First-principles data

(110) 180° domain wall in orthorhombic Pca21 Hf0.5Zr0.5O2, with the tetragonal pattern kept and the polar layers shifted by half a cell, cations ordered in planes that alternate along b / r2SCAN+rVV10 / mean Hf bond length inside a domain: 2.144 Å / mean Zr bond length inside a domain: 2.160 Å / mean Hf bond length at the domain wall: 2.183 Å / mean Zr bond length at the domain wall: 2.176 Å / d_mean(Hf) at the domain-wall-motion transition state: 2.166 Å / d_mean(Zr) at the domain-wall-motion transition state: 2.172 Å